Calculated properties

Ga16In7N24Sb [Pm, monoclinic] was studied in hybrid DFT (HSE06), where its formation energy from the elements equals -0.27 eV per atom. Within DFT (r2SCAN), Fe2WAl [Fm-3m] is found to have a formation energy from the elements of -0.11 eV per atom. Within r2SCAN+rVV10, BeNaP [P63/mmc, hexagonal] is found to have a formation energy from the elements of -0.59 eV per atom. MoScW2 [P4/nmm, tetragonal] was studied in DFT (r2SCAN), where its formation energy from the elements equals 0.02 eV per atom. SrCaHf2O6 [Pmn21] was studied in r2SCAN+rVV10, where its formation energy from the elements equals -3.70 eV per atom. CoNi4Zn4Ge2 [Immm] was studied in DFT-LDA, where its formation energy from the elements equals -0.26 eV per atom. GeIrMg2 [P63/mmc, hexagonal] was studied in DFT (r2SCAN), where its formation energy from the elements equals -0.53 eV per atom. Within r2SCAN+rVV10, Zn2NiRe2TeO14 [P-31c] is found to have a formation energy from the elements of -1.48 eV per atom.